Formation energy: calculated and measured

Ba(OH)2·3H2O (Pnma): calculated: r2SCAN+rVV10 -1.419 eV/atom; r²SCAN -1.385 eV/atom | lab: -442 kcal/mol for Ba(OH)2(H2O)3, or -1.369 eV/atom (formation enthalpy, 298 K)
KS2O3 (Cc): calculated: r2SCAN+rVV10 -1.497 eV/atom; r²SCAN -1.464 eV/atom | lab: -422 kcal/mol for K2S4O6, or -1.52 eV/atom (formation enthalpy, monoclinic); -1780.7 kJ/mol for K2S4O6, or -1.538 eV/atom (formation enthalpy, 298 K); -1766 kJ/mol for K2S4O6, or -1.525 eV/atom (formation enthalpy, monoclinic); -1765.6 kJ/mol for K2S4O6, or -1.5249 eV/atom (formation enthalpy, single crystal, 298 K)
Mn(HSO4)2 (P21/c): calculated: r2SCAN+U -1.554 eV/atom | lab: -458 kcal/mol, or -1.53 eV/atom (formation enthalpy, 298 K, solution calorimetry)
Sb2O3 (Fd-3m): calculated: LDA -1.533 eV/atom; r2SCAN+rVV10 -1.446 eV/atom; r²SCAN -1.406 eV/atom; HSE -1.279 eV/atom; GGA-PBE -1.276 eV/atom | lab: -336.8 kcal/mol for Sb4O6, or -1.461 eV/atom (formation enthalpy, senarmontite, cubic, 298 K); -166.6 kcal/mol, or -1.445 eV/atom (formation enthalpy, II, octahedral, 298 K); -344.3 kcal/mol for Sb4O6, or -1.493 eV/atom (formation enthalpy, senarmontite, 298 K)